IrO₈Ru₃ in P2/m by DFT (LDA) → average distance between Ru and its 6 nearest neighbours 1.947 Å